First-principles data

TASK on r2SCAN geometries predicts that carbon-doped GaSb (F-43m) with a dopant concentration of 5.5×10²⁰ atoms/cm³ (3.12% of the antimony replaced) (periodically repeated neutral impurity, at the pure host's r2SCAN+rVV10 lattice constants, SOC not included) (remark: not checked against measurements) has a band velocity at the Fermi surface normalized to the undoped band's (corrected for the dopant array's band folding) of 0.97, a spectral weight retained by the unfolded band at EF of 92 %, a contribution of carbon orbitals to the band on the Fermi surface (FS) of 0.7 % and a host band weight on the substitution site before doping (at the Fermi surface) of 2.4 %.

TASK on r2SCAN geometries predicts that GaN (P63mc) with Y on 1.39% of the Ga sites (6.1×10²⁰ cm⁻³) (periodic array of neutral dopants, at the undoped r2SCAN lattice, no spin-orbit coupling) (remark: not checked against measurements) has a doped-to-undoped conduction band velocity ratio at the filling level for one electron per dopant, corrected for supercell band folding of 1, an unfolded conduction-band spectral weight at the Fermi level expected for one electron per dopant of 98 %, an Y-projected weight of the conduction band at the EF expected for one electron per dopant of 0.4 % and a projected weight of the undoped conduction band on the atom to be replaced, at the level one electron per dopant would reach of 0.5 %.

HSE06 on r2SCAN geometries predicts that heavily iodine-doped In2O3 (Ia-3) with 4.17% oxygen-site substitution (1.9×10²¹ cm⁻³) (periodic dopants in the neutral charge state, lattice vectors of the r2SCAN-relaxed undoped host, spin-orbit effects omitted) (remark: not checked against measurements) has a band velocity at the Fermi surface normalized to the undoped band's (corrected for the dopant array's band folding) of 1.01, a spectral weight retained by the unfolded band at EF of 88 %, a contribution of iodine orbitals to the band on the Fermi surface (FS) of 3.4 % and a host band weight on the substitution site before doping (at the Fermi surface) of 2.0 %.

HSE06 on r2SCAN geometries predicts that MgZnO2 (Pmc21) with Sn on 12.5% of the Mg sites (2.6×10²¹ cm⁻³) (ordered alloy, periodic array of neutral dopants, at the undoped r2SCAN lattice, no spin-orbit coupling) (remark: not checked against measurements; the host is distorted throughout the cell) has a doped-to-undoped conduction band velocity ratio at the filling level for one electron per dopant, corrected for supercell band folding of 0.71, an unfolded conduction-band spectral weight at the Fermi level expected for one electron per dopant of 60 %, a Sn-projected weight of the conduction band at the EF expected for one electron per dopant of 14 % and a projected weight of the undoped conduction band on the atom to be replaced, at the level one electron per dopant would reach of 1.1 %.

HSE06 on r2SCAN geometries gives Ce-doped rutile GeO2 (P42/mnm) with 6.25% of the Ge sites substituted (2.2×10²¹ cm⁻³) (neutral dopants repeated periodically, r2SCAN lattice constants of the undoped host, site symmetry mmm (D2h), SOC neglected) (remark: not checked against measurements; another form is close in energy, and other methods may prefer it) a doped-to-undoped conduction band velocity ratio at the filling level for one electron per dopant, corrected for supercell band folding of 0.99, an unfolded conduction-band spectral weight at the Fermi level expected for one electron per dopant of 74 %, a Ce-projected weight of the conduction band at the EF expected for one electron per dopant of 5.4 % and a projected weight of the undoped conduction band on the atom to be replaced, at the level one electron per dopant would reach of 3.4 %.

LAK on r2SCAN geometries predicts that GaP (F-43m) at 6.25% Si occupancy of the P site (1.5×10²¹ Si atoms per cm³) (periodic dopants in the neutral charge state, lattice vectors of the r2SCAN-relaxed undoped host, spin-orbit effects omitted) (remark: not checked against measurements; the mass is rough, as the band is strongly mixed) has a band velocity at the Fermi surface normalized to the undoped band's (corrected for the dopant array's band folding) of 1.02.

DFT-r2SCAN gives antimony-doped InP (F-43m) with a dopant concentration of 3.1×10²⁰ atoms/cm³ (1.56% of the phosphorus replaced) (periodically repeated neutral impurity, at the pure host's r2SCAN+rVV10 lattice constants, SOC not included) (remark: not checked against measurements) a doped-to-undoped conduction band velocity ratio at the filling level for one electron per dopant, corrected for supercell band folding of 1, an unfolded conduction-band spectral weight at the Fermi level expected for one electron per dopant of 98 %, a Sb-projected weight of the conduction band at the EF expected for one electron per dopant of 0.3 % and a projected weight of the undoped conduction band on the atom to be replaced, at the level one electron per dopant would reach of 0.6 %.

HSE06 on r2SCAN geometries predicts that silicon-doped AlP (F-43m) with a dopant concentration of 7.6×10²⁰ atoms/cm³ (3.12% of the aluminum replaced) (periodic dopants in the neutral charge state, lattice vectors of the r2SCAN-relaxed undoped host, spin-orbit effects omitted) (remark: not checked against measurements) has a band velocity at the Fermi surface normalized to the undoped band's (corrected for the dopant array's band folding) of 0.97, a spectral weight retained by the unfolded band at EF of 94 %, a contribution of silicon orbitals to the band on the Fermi surface (FS) of 5.4 % and a host band weight on the substitution site before doping (at the Fermi surface) of 1.7 %.

TASK on r2SCAN geometries predicts that BP (F-43m) at 3.12% Se occupancy of the P site (1.3×10²¹ Se atoms per cm³) (periodic dopants in the neutral charge state, lattice vectors of the r2SCAN-relaxed undoped host, spin-orbit effects omitted) (remark: not checked against measurements) has a band velocity at the Fermi surface normalized to the undoped band's (corrected for the dopant array's band folding) of 0.96, a spectral weight retained by the unfolded band at EF of 91 %, a contribution of selenium orbitals to the band on the Fermi surface (FS) of 4.2 % and a host band weight on the substitution site before doping (at the Fermi surface) of 1.9 %.

DFT-r2SCAN predicts that anatase TiO2 (I41/amd) with Cl/(Cl+O) = 0.781% (4.6×10²⁰ cm⁻³) (supercell with periodic neutral dopants, lattice constants from r2SCAN for the undoped host, m site, no spin-orbit) (remark: not checked against measurements; another form is close in energy, and other methods may prefer it) has a band velocity at the Fermi surface normalized to the undoped band's (corrected for the dopant array's band folding) of 0.96, a spectral weight retained by the unfolded band at EF of 96 %, a contribution of chlorine orbitals to the band on the Fermi surface (FS) of 0.1 % and a host band weight on the substitution site before doping (at the Fermi surface) of 0.0 %.

DFT-r2SCAN predicts that InGaZnO4 (R3m) doped with sulfur to 7.7×10²⁰ atoms/cm³ (1.56% of the oxygen sites) (Ga–Zn layer-segregated crystal, periodically repeated neutral dopant, 3m-symmetric site next to 1 Ga and 3 Zn, fixed undoped r2SCAN cell, no spin–orbit coupling) (remark: not checked against measurements; another form is close in energy, and other methods may prefer it) has a doped-to-undoped conduction band velocity ratio at the filling level for one electron per dopant, corrected for supercell band folding of 1.01, an unfolded conduction-band spectral weight at the Fermi level expected for one electron per dopant of 98 %, a S-projected weight of the conduction band at the EF expected for one electron per dopant of 1.1 % and a projected weight of the undoped conduction band on the atom to be replaced, at the level one electron per dopant would reach of 0.7 %.

TASK on r2SCAN geometries gives zinc-doped SiGe (F-43m) with a dopant concentration of 7.3×10²⁰ atoms/cm³ (3.12% of the silicon replaced) (ordered alloy, periodic dopants in charge state q = 0, undoped lattice parameters from r2SCAN, w/o SOC) (remark: not checked against measurements; the band is ill-defined at some k-points; the mass is rough, as the band is strongly mixed) a band velocity at the Fermi surface normalized to the undoped band's (corrected for the dopant array's band folding) of 0.93.